formula  symmetry  case  method  remark  result
VCu3  Fm-3m  -  BLYP  -  density of states within about 0.2 eV of the Fermi level 0.638 states/eV per atom; mean Fermi velocity 2.533 10⁵ m/s
CoZr$_{3}$  Cmcm  +2.25% shear strain between [010] and [001]  HSE06  -  density of states within about 0.2 eV of the Fermi level 0.879 states/eV per atom; energy relative to the unstrained cell 1.761 meV/atom; shear stress 1.232 GPa
Ir3Co  Pm-3m  on the lattice of Ir3Rh  rSCAN  -  density of states within about 0.2 eV of the Fermi level 1.015 states/eV per atom; spin polarisation near the Fermi level -8.17 %; largest spin moment on one atom 2.050 μB
A15 trivanadium silicide  Pm$\bar{3}$n  +0.8% uniaxial strain along [111]  AM05  -  density of states within about 0.2 eV of the Fermi level 1.530 states/eV per atom; energy relative to the unstrained cell 0.235 meV/atom; uniaxial stress, positive in tension 1.127 GPa
Y2Si3  Fdd2  on the lattice of Sc2Si3  TM  -  density of states within about 0.2 eV of the Fermi level 0.338 states/eV per atom
Al$_{3}$CoNiRu  P4mm  -  WC  -  density of states within about 0.2 eV of the Fermi level 0.393 states/eV per atom
Al$_{3}$Co$_{4}$La  R$\bar{3}$m  on the lattice of LaPt4Al3  optB88-vdW  -  density of states within about 0.2 eV of the Fermi level 1.252 states/eV per atom
RhTa  P2$_{1}$/m  -  WC  -  density of states within about 0.2 eV of the Fermi level 0.672 states/eV per atom; mean Fermi velocity 4.549 10⁵ m/s
MoN$_{2}$V  Amm2  -  PBEsol  -  density of states within about 0.2 eV of the Fermi level 0.470 states/eV per atom; shear modulus (Hill average) 246.2 GPa; Young's modulus (Hill average) 604.6 GPa; Poisson's ratio (Hill average) 0.228; longitudinal speed of sound in a polycrystal 9.380 km/s; transverse speed of sound in a polycrystal 5.566 km/s
tin ditelluride (SnTe$_{2}$)  P$\bar{3}$m1  -  SCAN+rVV10  doubtful: it relaxed to a cell whose proportions differ from the given one's by over 8%  density of states within about 0.2 eV of the Fermi level 0.525 states/eV per atom; mean Fermi velocity 9.707 10⁵ m/s
AlMgNi$_{2}$  P4/mmm  +2.25% uniaxial strain along [110], other dimensions held  HSE06  -  density of states within about 0.2 eV of the Fermi level 0.259 states/eV per atom; mean Fermi velocity 10.21 10⁵ m/s; energy relative to the unstrained cell 4.367 meV/atom; uniaxial stress, positive in tension 5.146 GPa
AgTi$_{4}$Zn  P4/mmm  -  TPSS  -  density of states within about 0.2 eV of the Fermi level 0.743 states/eV per atom
InSeY$_{2}$  R$\bar{3}$m  -  MS-PBEl  -  density of states within about 0.2 eV of the Fermi level 0.433 states/eV per atom; mean Fermi velocity 5.230 10⁵ m/s
BaIrNiZn  R3m  -  LDA  -  density of states within about 0.2 eV of the Fermi level 0.542 states/eV per atom; mean Fermi velocity 3.681 10⁵ m/s
2H-NbSe2  P63/mmc  -  SCAN  -  density of states within about 0.2 eV of the Fermi level 0.922 states/eV per atom
AuCu$_{2}$In$_{2}$PdZr$_{2}$  P$\bar{4}$m2  on the lattice of Zr2PdNiCu2In2  LDA  -  density of states within about 0.2 eV of the Fermi level 0.211 states/eV per atom
PtSe$_{3}$TeTi  P3m1  on the lattice of HfPtSe3Te  r²SCAN+D3(BJ)  -  density of states within about 0.2 eV of the Fermi level 0.378 states/eV per atom
Ca2PtAu  Amm2  -  optB86b-vdW  -  density of states within about 0.2 eV of the Fermi level 0.357 states/eV per atom; mean Fermi velocity 6.308 10⁵ m/s
Ge3Si2C  I-4m2  at 10 GPa  r2SCAN  -  density of states within about 0.2 eV of the Fermi level 0.024 states/eV per atom
CoGaMoRh$_{5}$  Pmmm  -  PBEsol  -  density of states within about 0.2 eV of the Fermi level 0.769 states/eV per atom
Ag$_{2}$InLaSi  I4mm  -  PBEsol  -  density of states within about 0.2 eV of the Fermi level 0.379 states/eV per atom; shear modulus (Hill average) 38.19 GPa; Young's modulus (Hill average) 100.0 GPa; elastic constant C11 137.9 GPa; elastic constant C12 47.54 GPa; elastic constant C13 75.72 GPa
B$_{2}$MoTa  Amm2  -  PBEsol  -  density of states within about 0.2 eV of the Fermi level 0.375 states/eV per atom; mean Fermi velocity 5.654 10⁵ m/s; Drude plasma energy (mean over directions) 5.952 eV; resistivity times mean free path, ρλ (mean over directions) 9.224 10⁻¹⁶ Ω m²
Al$_{3}$CuRh$_{2}$  P4/mmm  -  HSE06  -  density of states within about 0.2 eV of the Fermi level 0.171 states/eV per atom
Pt$_{3}$V$_{2}$Zn  P4/mmm  -  PBEsol  -  density of states within about 0.2 eV of the Fermi level 0.589 states/eV per atom; shear modulus (Hill average) 120.6 GPa; Young's modulus (Hill average) 309.8 GPa; elastic constant C11 490.0 GPa; elastic constant C12 85.71 GPa; elastic constant C13 164.0 GPa